Calculations on the surface reaction Ru(CH₃C(CH)C(CH₂)CH₃)(CO)₃(ads) → Ru(CO)₃(ads) + CH₃C(CH)C(CH₂)CH₃(ads) on RuAl(110) with mixed Al/Ru termination with RPBE//rev-vdW-DF2 (remark: this method puts whole depositions too far uphill) yield a reaction energy with each species adsorbed separately of -0.14 eV.
Calculations on the gas-phase protolysis TaH3Cp2 + CH3SH → TaH3(CH3S)Cp + CpH with ωB97X-D3(BJ) yield a change in entropy from reactants to products at 298 K and 1 bar of 18.0 J/(mol K) and a change in zero-point energy on reaction of -0.1 kJ mol⁻¹.
With r2SCAN meta-GGA, we obtain for a vacancy–carbon defect pair (V(N)–C(N)) in beta-Si₃N₄ (3-fold Si-coordinated N site (mean distance 1.73 Å) and 3-fold Si-coordinated N site (mean distance 1.74 Å), total magnetic moment 0 μB for q = +2 and 1 μB for q = +1, metastable configuration for q = +1) (remark: one charge is never the lowest (negative U); such energies were too low in their lab check) a classical (Franck-Condon) emission energy for radiative electron capture at charge +2 of 2.23 eV and a vertical optical ionization energy, hole to the valence band, initial charge state +2 of 2.76 eV.
With PBEsol ΔSCF on r²SCAN+rVV10 geometries, we obtain for a surface O atom (bonded to H and Zn, and to Sn of the adsorbate; donating an H bond to O; 0.6 Å above the adsorbate-free surface's top heavy atom) beside the adsorbed product of the step O-H* + Sn(tBu)(NMe2)3 → O-Sn(tBu)(NMe2)2* + HNMe2 on hydroxylated w-ZnO(0001) with a bridging OH coverage of 5.6 nm⁻² (surface coverage 0.92 nm⁻²) (remark: its lab check passed, but had no case like this; the slab has an unscreened polarization field; the slab's own field lowers the top's lines by roughly 0.2 eV against the substrate's; the product may have lower forms) an O 1s core ionization energy (relative to the vacuum level of the surface with no adsorbate, calibrated using one experimental peak) of 534.42 eV and a ΔBE(O 1s) vs. the substrate peak of 0.90 eV.
Calculations on N_O near the a-Al₂O₃/a-InGa₃Zn₂O₈ interface (at a depth of 1.8 Å in amorphous Al₂O₃ from interface 1, with 2 Al and 1 Ga nearest neighbors) with HSE06 hybrid DFT (remark: one site in one model; this method missed its lab check) yield a spacing of the (q/q−1) and (q+1/q) charge transition levels, U_eff = ε(q/q−1) − ε(q+1/q), at q = 0 of 0.54 eV.
With ωB97M-V//ωB97X-D3(BJ), we obtain for the gas-phase dissociation RhCp(CO)(thf) → Rh(CO)(thf) + Cp (thf: tetrahydrofuran) (remark: not checked against measurements) an energy required to break the bond at T = 0 K of 2.85 eV.
Calculations on 4H-SiC (space group P6₃mc) with 1.56% of the Si atoms replaced by Tl (7.6×10²⁰ cm⁻³) (neutral dopants periodically arranged on hexagonal sites (4 C neighbors, symmetry 3m), undoped lattice constants from r2SCAN, SOC omitted) with LAK on r²SCAN geometries (remark: not checked against measurements; another form is close in energy, and other methods may prefer it) yield a total magnetization per dopant atom of 0.98 μB, a Tl magnetic moment of 0.07 μB and a magnetic moment on the atoms neighboring Tl of 0.28 μB.
With HISS, we obtain for O at an interstitial site in amorphous InGaZnO₄ formed by cooling at 270 K/ps (at a site where it rests at charge 0 as a peroxide ion, with O bonded to Zn at 2.01 Å, Zn at 2.05 Å, In at 2.34 Å, and O bonded to Zn at 2.06 Å, Ga at 2.14 Å, Fermi level at the conduction band minimum, against ½O2) (remark: a learned potential made the glass; not checked against measurements, and a related check on crystals missed; one site in one model) a formation energy in charge state -2 of -2.14 eV.
With LAK with a full core hole on r²SCAN geometries, we obtain for an O atom (neighbours Ga at 1.89 Å (which has 4 O), In at 2.25 Å (6 O), In at 2.26 Å (6 O), In at 2.36 Å (6 O)) in amorphous ternary oxide containing indium and gallium in a mole ratio of 2 to 1 (pristine, quenched model 8, 1 eV broadening, energies calibrated against the measured ZnO peak) (remark: not checked against measurements; a learned potential made the glass) an O K-edge XANES peak height (absolute cross section, peak 1 of 3) of 1.18 Mb, a σ_peak (O K-edge, 2nd of 3 peaks) of 0.89 Mb and a photoabsorption cross-section σ at the 3rd of 3 O K-edge peaks of 0.93 Mb.
Calculations on the etch step (*O)3Si(OH) + HCl(g) → (*O)2SiCl(OH) + *OH (HCl breaking the Si-O back bond) on α-quartz SiO₂(101̄0) surface with 7.6 vicinal Si-OH groups per nm² (in-plane cell area of 1.31 nm²) with HSE06-D3(BJ)//r²SCAN+rVV10 yield a theoretical electronic band gap of the thin slab prior to the step, with surface states included of 7.54 eV, a highest occupied level of the slab relative to the vacuum level before reaction of -9.41 eV, a lowest unoccupied level of the slab relative to the vacuum level before reaction of -1.87 eV, a theoretical thin-slab bandgap (transition state, surface states included) of 6.19 eV and a theoretical band gap of the thin slab with adsorbed products, including surface states of 7.02 eV.
With r2SCAN meta-GGA, we obtain for an O atom (bonded to 3 In and 1 Ga; to 2 In and 1 Ga without the defect; 3.45 Å from the defect) at interstitial H (charge -1; as a hydroxyl; nearest metals Zn at 2.2 Å, Zn at 2.4 Å, Zn at 2.5 Å, In at 3.0 Å and In at 3.1 Å) in non-crystalline In–Ga–Zn oxide with [In]:[Ga]:[Zn] = 3:2:1 (remark: such values missed their lab check; a learned potential made the glass; the structure isn't a minimum in HSE06; it may ionize in a larger cell; metals trap two of the electrons, and in HSE06 such forms are almost never as stable as charge +1) an electric quadrupole coupling constant C_Q of the O-17 nucleus of -2.44 MHz and a quadrupole asymmetry parameter η of 0.82.
Calculations on solid Zn2(C7H21N2SSi2)2(Me)2 (C7H21N2SSi2 has SMILES C[S+]([N-][Si](C)(C)C)[N-][Si](C)(C)C) (molecular crystal, SG P21/c, 4 f.u./primitive cell) with rev-vdW-DF2 yield a ρ of 1.290 g/cc and a unique-axis lattice constant of 9.427 Å.